Calculated properties

With HSE06, we obtain for PbCdSn₂TeSe₃ [Fmmm, orthorhombic] (remark: doubtful) a N(E) within ~0.4 eV of E_F of 0.051 states/eV per atom.
Calculations on V6AlSn [P3] with r²SCAN yield a N(E) within ~0.4 eV of E_F of 1.198 states/eV per atom and a ΔE relative to the Pm3̄ configuration of -24.39 meV per atom.
Calculations on HfSi5C3Ge3 [P3m1] with GGA-PBEsol (remark: doubtful) yield a N(E) within ~0.4 eV of E_F of 0.308 states/eV per atom.
Calculations on LiMgSc₈Ag₂Zn₄ [P2/m, monoclinic] with r²SCAN yield a N(E) within ~0.4 eV of E_F of 0.817 states/eV per atom.